First-principles data

Zr₂HS₃Br₃ (Cm, no. 8) | r2SCAN+rVV10 | magnetic moment per atom 0.0 Bohr magnetons per atom
Ac₂GeTe₇ (Cmm2, no. 35) | vdW-DF3-opt2 | magnetic moment per atom 0.0 Bohr magnetons per atom
NbBa₃As₃Se (Pnma, no. 62) | r2SCAN+rVV10 | magnetic moment per atom 0.0 Bohr magnetons per atom
LiSn (P213) | r2SCAN | magnetic moment per atom 0.0 Bohr magnetons per atom
Hg₂SrBa₂ (P4/mbm, no. 127) | r2SCAN | magnetic moment per atom 0.2 Bohr magnetons per atom
PbGe2Se3 (Cmc21) | r2SCAN+rVV10 | magnetic moment per atom 0.0 Bohr magnetons per atom
SrNI (C2/m) | r2SCAN | magnetic moment per atom 0.1 Bohr magnetons per atom
ScMg₂S₃ (C2/m, no. 12) | r2SCAN | magnetic moment per atom 0.0 Bohr magnetons per atom